First-principles data

Task: estimate the GGA-PBEsol result for Sr<sub>2</sub>HfS<sub>4</sub> (space group Pbam) (+1% uniaxial deformation along [010]).
Answer: lowest Γ-point phonon frequency excluding acoustic modes (imaginary reported as negative) 22.04 cm^-1, mean electronic dielectric constant ε<sub>∞</sub> 6.237 and direction-averaged n(0) 2.498

Task: estimate the HSE06 result for Nb<sub>5</sub>Sn (space group P2/m).
Answer: atomic volume 18.3 A^3/atom

Task: estimate the GGA-PBEsol result for CsO<sub>4</sub>Br (space group I4<sub>1</sub>/amd).
Answer: E<sub>f</sub> -0.51 eV per atom

Q: What does PET-OMat-S (machine-learned potential) give for Ta<sub>4</sub>WCr (space group P4/mmm)?
A: The c<sub>44</sub> is 34.73 GPa, the Poisson's ratio (Voigt–Reuss–Hill average) is 0.391, the speed of sound (longitudinal, polycrystalline) is 4.159 km s⁻¹, the polycrystalline transverse sound velocity is 1.761 km s⁻¹ and the Debye temperature Θ<sub>D</sub> from the average sound velocity is 231.5 K.

Q: What does PET-MAD-S 1.6 (machine-learned potential) give for AgTaW<sub>2</sub>Mo<sub>4</sub> (space group P4/mmm)?
A: The bulk modulus is 208 GPa.

Task: estimate the r²SCAN result for Al<sub>3</sub>NAs<sub>2</sub> (space group I-4m2) (at a pressure of 16 GPa) (remark: doubtful: two programs disagree under PBEsol).
Answer: average κ<sub>L</sub> at 300 K 17.40 W m⁻¹ K⁻¹, in-plane (⊥ c) lattice thermal conductivity at 300 K 22.42 W m⁻¹ K⁻¹ and directionally averaged lattice thermal conductivity at 300 K without isotope scattering 17.40 W m⁻¹ K⁻¹

Task: estimate the PET-OMat-S (machine-learned potential) result for LaRu2In2B (space group P4/mmm).
Answer: c<sub>44</sub> 67.07 GPa, Poisson's ratio (Voigt–Reuss–Hill average) 0.234, speed of sound (longitudinal, polycrystalline) 5.154 km s⁻¹, polycrystalline transverse sound velocity 3.037 km s⁻¹ and Debye temperature Θ<sub>D</sub> from the average sound velocity 375.8 K

Task: estimate the HSE06 result for Zr<sub>2</sub>CoNi (space group P2<sub>1</sub>/m) (+1% (001) biaxial strain, out-of-plane dimension fixed).
Answer: density of states N(E) averaged over approximately E<sub>F</sub> ± 0.2 eV 0.629 states/eV per atom, ΔE vs. the undeformed cell 3.312 meV per atom and average in-plane stress (tensile positive) 3.260 GPa

Task: estimate the LDA result for WH (space group P6<sub>3</sub>/mmc) (-4.5% (0001) biaxial strain).
Answer: calculated bandgap 0.00 eV

Task: estimate the HSE06 result for RbMoSeO6 (space group P312) (remark: doubtful: it includes the strain energy of another functional's geometry).
Answer: E<sub>f</sub> -1.29 eV per atom

In the lab, unstrained SiO2 (quartz, P3121) shows a refractive index of 1.553 (at 589.3 nm, 293 K). In the lab, unstrained SiO2 (α-quartz, P3121) shows an exciton binding energy of 0.6 eV (single crystal, approximate, absorption edge minus first exciton peak).
Task: estimate the HSE06+BSE result for beta-cristobalite SiO<sub>2</sub> (space group I-42d) (+1% uniaxial deformation along [100]).
Answer: electron–hole binding energy of the lowest direct excitonic state 1.325 eV and n<sub>BSE</sub>(589 nm) 1.516

Q: What does r²SCAN give for GaAlNSb (space group Pmn2<sub>1</sub>) (remark: doubtful: it relaxed to a cell whose proportions differ from the given one's by over 8%)?
A: The E<sub>f</sub> is -0.20 eV per atom.

Task: estimate the r²SCAN result for ilmenite CdSnO<sub>3</sub> (-1.5% uniaxial deformation along [11-20]).
Answer: ΔE vs. the undeformed cell 1.609 meV per atom and uniaxial stress σ (positive in tension) -2.605 GPa

Task: estimate the GGA-PBEsol result for Ta<sub>2</sub>Ni<sub>3</sub>Rh (space group R-3m).
Answer: lowest Γ-point phonon frequency excluding acoustic modes (imaginary reported as negative) -29.68 cm^-1

Task: estimate the r²SCAN result for Ta<sub>2</sub>ZrSi<sub>2</sub>C<sub>5</sub> (space group P3m1) (constrained to the Ta<sub>2</sub>TiSi<sub>2</sub>C<sub>5</sub> lattice).
Answer: lowest Γ-point phonon frequency excluding acoustic modes (imaginary reported as negative) 26.10 cm^-1

Task: estimate the r²SCAN result for In<sub>4</sub>AlSb<sub>5</sub> (space group R3m).
Answer: calculated bandgap 0.32 eV